Mg/Nb co-substituted wurtzite GaN with cation-site fractions of 25% Mg and 12.5% Nb, stress-free, single Ga₃₀Mg₁₂Nb₆N₄₈ special quasirandom structure, lowest-barrier path found without constraints for polarization reversal in 48 formula units / r2SCAN (remark: not checked against measurements) / barrier height for polarization switching 74.2 meV per formula unit
N dangling bond (backed by two Si) with Se in place of the N near the interface of SiO2 on Si3N4, in the amorphous Si₃N₄, 6.0 Å away from interface 2 / HSE06 (remark: one site in one model; not checked against measurements) / passivation reaction energy (negative if exothermic) exchanging atoms with trigonal Se and N2 molecules (Fermi level at mid-gap of amorphous Si3N4) 0.84 eV
an isolated pair of neutral Cu and Pt atoms, lowest electronic state found, relative to the separate atoms / scalar-relativistic Hartree-Fock (remark: not checked against measurements; lacks spin-orbit coupling, which matters here) / potential energy of interaction with the atoms 1 Å apart 165.5 eV / potential energy of interaction with the atoms 1.1 Å apart 103.9 eV / potential energy of interaction with the atoms 1.2 Å apart 66.03 eV / potential energy of interaction with the atoms 1.3 Å apart 42.52 eV / potential energy of interaction with the atoms 1.4 Å apart 27.44 eV / potential energy of interaction with the atoms 1.5 Å apart 17.37 eV
bare amorphous HfO2, reaction Hf* + Htfac(g) → Hf(tfac)* + H* (on O) (tfac = trifluoroacetylacetonate) at a top Hf atom (originally bonded to 5 O), 1.19 nm² cell / HSE06-D3(BJ)//r²SCAN+rVV10 (remark: not checked against measurements; one patch of a glass that a learned potential made) / ligand uptake energy (negative = exothermic) -3.29 eV
α-Al2O3 (R-3c), Ru on Al's site, net spin 1 μB at charge -4 and 0 μB at charge -5 / HISS (remark: one charge is never the lowest (negative U); an unsure charge correction; such values missed their lab check) / energy released on relaxing charge state -4 from the equilibrium geometry of charge state -5 to its own 1.36 eV / Huang–Rhys factor in charge state -4, starting from the geometry of charge state -5 25 / effective harmonic phonon energy of the q = -4 potential energy curve in the -4/-5 configuration coordinate diagram 46 meV / energy released on relaxing charge state -5 from the equilibrium geometry of charge state -4 to its own 1.39 eV / Huang–Rhys factor in charge state -5, starting from the geometry of charge state -4 25 / effective harmonic phonon energy of the q = -5 potential energy curve in the -4/-5 configuration coordinate diagram 48 meV
As-doped wurtzite GaN (8.33% anion substitution), no applied stress or strain, Ga₄₈N₄₄As₄ cell, mono-domain / LDA (remark: not checked against measurements) / piezoelectric stress constant e33 0.80 C m⁻² / piezoelectric stress constant e31 -0.37 C m⁻² / piezoelectric stress constant e15 -0.26 C m⁻² / effective piezoelectric stress coefficient e31,f of a clamped film -0.56 C m⁻²
the second intermediate in the aqueous cleavage of the Si-O bond of Si(OH)F2-OSiH3 (a cluster model of SiO2) by H3PO4, 3 further explicit waters, etchant at 1 mol/L, associative path; at this point: adduct / ωB97M-V/SMD//B3LYP-D4 / Wiberg bond order between the central Si and the leaving O 0.39 / IAO charge on the central Si atom 1.99 e / leaving O atom charge (IAO) -0.85 e
H₂S adsorbed on a bare GaSb(110) slab, undissociated, 0.63 molecules/nm² / r²SCAN+rVV10 / net charge of the adsorbed species by Bader partitioning 0.03 e / adsorption-induced vacuum level shift -0.14 eV
ClF₃/a-InGaZnO₄ with 6.9 surface OH groups per nm², coverage 0.86 per nm², reacted: split into OF2Cl (with O from the surface, on In) and F (on In), 1 Cl-F bond opened / r²SCAN+rVV10 (remark: not checked against measurements; one small patch, and a learned potential made the glass; the surface is metastable, as it has a lower form; other products may be lower) / reactive adsorption energy relative to the gas-phase molecule (negative = exothermic) -2.45 eV
the reaction RuH* + H* → Ru* + H2* on Ru(0001) / RPBE//rev-vdW-DF2 (remark: this method puts whole depositions too far uphill) / ΔE_r (each adsorbed species calculated separately) 0.45 eV
gas-phase ligand exchange Sc(MeCp)3 + AlH3 → ScH(MeCp)2 + AlH2(MeCp) / collision-limit rate theory on ωB97M-V//ωB97X-D3(BJ) (remark: not checked against measurements; no saddle was found, and the real rate may be far lower; the pair may be trapped as a complex) / log10 of an upper limit on the reaction probability per collision at 100 °C in the high-pressure limit -0.2 / log10 of an upper limit on the reaction probability per collision at 200 °C in the high-pressure limit -0.1
amorphous SiO₂ surface with an OH density of 4.1 nm⁻², reaction O-H* + Hf(OtBu)4 → O-Hf(OtBu)3* + tBuOH (Hf(OtBu)4 = tetrakis(tert-butoxo)hafnium) at a full inhibitor layer of trimethoxy(propyl)silane (bound by Si(nPr)(OMe)3 + H* → SiC5H13O2* + CH4O; 2.8 per nm²), less one molecule per cell,, simulation cell cross-section 1.45 nm² / HSE06-D3(BJ)//r²SCAN+rVV10 (remark: not checked against measurements; one patch of a glass that a learned potential made; the slab has a lower form) / energy of the transition state with respect to the separated reactants 0.86 eV / E(adsorbed products) − E(separated reactants) 0.56 eV / energy of the separated products relative to the separated reactants 0.56 eV
reaction Al(CH3CH(CH2)CH3)2(CH3)* → Al(CH3CH(CH2)CH3)(CH3)* + CH3CH(CH2)CH3* on Al-terminated Al3Ti(110) / optB88-vdW//rev-vdW-DF2 (remark: this method puts whole depositions too far uphill) / ΔE_r (each adsorbed species calculated separately) -0.29 eV
amorphous In-Ga-Zn-O (In:Ga:Zn = 1:1:4), hydroxyl's O at interstitial H (charge +1) / r²SCAN with a full core hole (remark: such values missed their lab check; a learned potential made the glass; some sites include a lasting rearrangement of the glass) / mean O K-edge absorption onset over the 3 sites bonded to 3 Zn (cross-section threshold 0.25 Mb, 1 eV broadening, calibrated to the measured ZnO peak) 533.70 eV / O K-edge XAS centroid (528–548 eV, 1 eV broadening, calibrated to the measured ZnO peak, averaged over 15 sites) 539.48 eV / spectral centre of mass of the O K-edge absorption (528 to 548 eV, 1 eV smearing, calibrated using the measured peak of ZnO, minimum among 15 sites) 539.23 eV / spectral centre of mass of the O K-edge absorption (528 to 548 eV, 1 eV smearing, calibrated using the measured peak of ZnO, maximum among 15 sites) 539.84 eV / O K-edge NEXAFS centroid variability between sites (1 SD, n = 15) 0.19 eV / normalized first moment of the O K-edge XAS (528 to 548 eV, 1 eV broadening, aligned to the measured ZnO peak), averaged across the 3 sites with bonds to 1 Ga and 2 Zn 539.64 eV
gas-phase dissociation MgCp(NCO) → Mg(NCO) + Cp / B2GP-PLYP-D3(BJ)//ωB97X-D3(BJ) (remark: not checked against measurements) / bond dissociation energy at 0 K 3.61 eV
gas-phase dissociative ionization e⁻ + TaCl2(OEt) → TaCl(OEt) + Cl⁺ + 2 e⁻ / CCSD(T)//ωB97X-D3(BJ) (remark: not checked against measurements; a ground state's spin is unsure) / thermochemical threshold at 0 K 17.64 eV
reaction MoCp(NH)* + H* → Mo(NH)* + CpH* on Mo/N-terminated β-Mo2N(001) / r²SCAN+rVV10//rev-vdW-DF2 (remark: the same calculation in rev-vdW-DF2 missed its lab check; the saddle is only one stage's, and another may be higher; the barrier may be too low, as DFT didn't follow the whole path; DFT didn't follow the whole path; the saddle is mainly another motion than the bond's breaking) / barrier height from the separately adsorbed reactants 2.56 eV
beta-trisilicon tetranitride (No. 176), iron interstitial defect (Feᵢ), charge -2, spin 1, about Cs symmetry, nucleus: Fe with 4 Si at 2.29 to 2.42 Å and 3 N at 2.37 to 2.45 Å, part of the defect and with the most spin / HSE06 (remark: transition-metal guests' couplings missed their lab check; the orbital term is left out, and may be large) / principal component of the ⁵⁷Fe hyperfine tensor (smallest in absolute value) 21.7 MHz / ⁵⁷Fe hyperfine principal value of intermediate magnitude 21.7 MHz / largest-magnitude principal component of A(⁵⁷Fe) 27.8 MHz / core spin-polarisation part of the isotropic HFCC a_iso of ⁵⁷Fe -37.6 MHz
Ni-Al compound Ni₂Al₃ (No. 164), cobalt interstitial defect (Coᵢ) / RPBE + defect scattering theory (remark: not checked against measurements; it's magnetic in only some functionals) / direction-averaged residual resistivity per atomic percent in the dilute limit 14.6 μΩ cm per at.%
gaseous GaCl(NH3), name: amminechlorogallium / PBE0-D3(BJ)//ωB97X-D3(BJ) (remark: not checked against measurements) / vertical ionization potential 8.65 eV / AIE 8.01 eV
clean hexagonal La₂O₃(0001), N atom (in C6H18HfN3; bonded to 2 C and Hf, and to La of the surface) of the adsorbed product of the step Hf(NMe2)4 → Hf(NMe2)3* + NMe2*, surface coverage 0.83 nm⁻² / PBEsol ΔSCF on r²SCAN+rVV10 geometries (remark: not checked against measurements; the product may have lower forms; a little less sure, as it converged slowly) / ΔE_B(N 1s) vs. N bonded to 2 C and 1 Hf in Hf(NMe2)4(g) -0.91 eV
amorphous In-Ga-Zn-O (In:Ga:Zn = 4:2:3), O atom (bonded to 2 In and 1 Zn; 3.45 Å from the defect) at an O vacancy holding two H (charge +2; as one H on metal and a hydroxyl; the missing O was bonded to 1 In, 1 Ga and 2 Zn; nearest metals Ga at 1.8 Å, Zn at 2.1 Å, In at 2.5 Å, Zn at 2.9 Å and Zn at 3.5 Å) / r2SCAN (remark: not checked against measurements; a learned potential made the glass; without the cell's charged background, about 0.2 eV higher per unit of positive charge; with the core hole its sign may differ) / O 1s binding energy shift in the initial-state approximation, relative to the O mean in the pristine film -0.09 eV / initial-state chemical shift of the O 1s XPS binding energy from the same atom's defect-free value 0.09 eV
individual Ru adatom at the Pt(111) B-step with triangular microfacets / transition-state theory on PBEsol (remark: the same calculation in r2SCAN+rVV10 missed its lab check on barriers; the prefactor is assumed, and may be tenfold off) / step-edge exchange rate per path for adatom descent at 25 °C 1.8e+07 s⁻¹ / step-edge exchange rate per path for adatom descent at 100 °C 2e+08 s⁻¹ / step-edge exchange rate per path for adatom descent at 250 °C 3.1e+09 s⁻¹ / step-edge exchange rate per path for adatom descent at 400 °C 1.4e+10 s⁻¹
HfF₄ in amorphous form, reaction Hf* + 4 F* + 2 pyridine(g) → Hf vacancy + HfF4(py)2(g) (py = pyridine) at a top Hf atom (originally bonded to 6 F), 1.39 nm^2 surface supercell / RPBE//r²SCAN+rVV10 (remark: not checked against measurements; one site of one small amorphous model) / net reaction energy per atom removed -0.46 eV
gas-phase reaction HiPr-amd → CH3CH(CH3)NHC(CH3)NH + CH3CHCH2, HiPr-amd: N,N'-diisopropylacetamidine / r²SCAN+rVV10//PBE0-D3(BJ) (remark: the same calculation in ωB97M-V missed its lab check on main-group barriers) / activation enthalpy ΔH‡ at 298 K, one step 247.8 kJ mol⁻¹
gallium mononitride, silicon on the gallium site neighboring the gallium vacancy (SiGa–VGa), charge 0, spin 1, about C1 symmetry, nucleus: Si with 4 N at 1.70 to 1.80 Å, part of the defect, 5.15 Å from the atom with the most spin / r²SCAN on HSE06 geometries (remark: the ground state is unsure) / Voronoi spin population of the atom 0.000 electrons
ZnTe (F-43m), As on Te's site, with the pure elements as reservoirs / HSE06 (remark: not checked against measurements) / E_form (E_F at midgap) 0.60 eV / ground-state defect charge for E_F − E_V = E_g/2 -1 e / E_form at the VBM (q = 0) 1.54 eV / E_form at the VBM (q = -1) 1.76 eV
adlayer of Me-amd on Al/Co-terminated CoAl(110), 1.6 nm² cell, Me-amd: N,N'-dimethylacetamidinate / rev-vdW-DF2 (remark: the surface itself rearranges; a forced packing, past saturation; the program warned about an electronic state) / work function at a coverage of 4.4 per nm² 2.58 eV / mean Bader partial charge summed over each adsorbate, at 4.4 adsorbates per square nanometer -0.75 e
C-type scandium sesquioxide, nitrogen on the oxygen site neighboring the oxygen vacancy (NO–VO), at the lowest point of the migration energy curve / r2SCAN (remark: a rival form or path lies close; not checked against measurements) / lowest of the three principal elastic dipole components, charge +1, Fermi level pinned to the VBM (positive = lattice dilation) 0.0 eV / intermediate principal component of the defect elastic dipole in charge state +1, Fermi energy at the valence-band maximum, positive for a defect that expands the host 6.1 eV / P_1 in the +1 charge state for E_F = E_v (elastic dipole principal values ordered P_1 ≥ P_2 ≥ P_3, positive for dilatation of the crystal) 6.9 eV
amorphous SiO₂ with an amorphous La₂O₃ overlayer, mean line of the regular O atoms inside the amorphous La2O3 in a stack / HSE06 ΔSCF (remark: one small model of the interface) / O 1s photoelectron binding energy E_b (from the a-La₂O₃ valence-band top, scale anchored to one experimental line) 526.63 eV
(101̄0) 180° domain wall in wurtzite Al₀.₇₅₀Yb₀.₂₅₀N, IDB*-type inversion domain wall (zigzag), one random occupation of a 216-site cell / PBEsol on r²SCAN+rVV10 geometries (remark: not checked against measurements) / wall energy 132 mJ/m² / average domain wall migration barrier per unit area for a one-step advance of a flat wall 370 mJ/m²
Sc at the Σ11 (113)[11̄0] symmetric tilt grain boundary in fcc Ir, substituted for Ir, areal solute concentration 8.16 atoms/nm² / r2SCAN / nearest-neighbor Sc-Sc distance (shortest) 2.72 angstrom / shortest Sc-Ir contact 2.80 angstrom / Bader charge of the Sc solute 1.56 e / expansion normal to the boundary relative to the clean boundary 0.20 angstrom